Calculated properties

We ran rev-vdW-DF2 on H2* → 2 H* on EtCp-precovered Ir(211) (2.2 EtCp/nm²) (1.82 nm² cell) (remark: this method missed its lab check on clean surfaces' barriers; the saddle is mainly another motion than the bond's breaking; the clean surface's cell may differ in width; the clean surface's value is doubtful) and found that its transition-state energy relative to that on the clean surface, both referenced to the gas phase is -0.04 eV. We ran r²SCAN+rVV10//rev-vdW-DF2 on the reaction Ru(MeCp)2* + O* → Ru(cyclo[C(CH2)CHCHCHCH])(MeCp)* + OH* on Ru(0001) precovered with 7.5 O per nm² (1.59 nm² cell) (remark: the same calculation in rev-vdW-DF2 missed its lab check on clean surfaces' barriers; the clean surface's cell may differ in width) and found that its transition-state energy relative to that on the clean surface, both referenced to the gas phase is 0.98 eV. We ran optB88-vdW//rev-vdW-DF2 on the reaction Rh(acac)(cod)* → Rh(cod)* + acac* on Rh(111) precovered with 23.5 B per nm² (1.57 nm² cell, acac: acetylacetonate, cod: 1,5-cyclooctadiene) (remark: the same calculation in rev-vdW-DF2 missed its lab check on clean surfaces' barriers; the layer has a lower arrangement that the search missed; the barrier may be far too high, as the path may not begin at the reactant's lowest pose; the saddle has no imaginary mode on a rigid slab; the surface itself rearranges; the search may have missed a lower arrangement of the layer; DFT didn't follow the whole path; the saddle is mainly another motion than the bond's breaking; it binds differently on the clean surface; the clean surface's value is doubtful) and found that its transition-state energy relative to that on the clean surface, both referenced to the gas phase is 0.12 eV. We ran optB88-vdW//rev-vdW-DF2 on the elementary step Mo(N(CH3)2)4* → Mo(CH3NCH2)(N(CH3)2)3* + H* on a NH-precovered (10.8 nm⁻²) Mo(321) slab (1.67 nm² cell) (remark: the same calculation in rev-vdW-DF2 missed its lab check on clean surfaces' barriers; the clean surface was searched harder than the layer; it binds differently on the clean surface) and found that its transition-state energy relative to that on the clean surface, both referenced to the gas phase is 3.74 eV.